Task: estimate the r2SCAN meta-GGA result for LiScPt (F-43m).
Answer: formation energy per atom -0.71 eV atom⁻¹

Task: estimate the r2SCAN meta-GGA result for tetragonal Sc2SiS (I41/amd).
Answer: formation energy per atom -1.44 eV atom⁻¹

Task: estimate the r2SCAN+U result for rhombohedral Cr3Rh2O12 (R-3).
Answer: formation energy per atom -1.43 eV atom⁻¹

Task: estimate the r2SCAN meta-GGA result for monoclinic FeCo6Si3 (P21/m).
Answer: formation energy per atom -0.29 eV atom⁻¹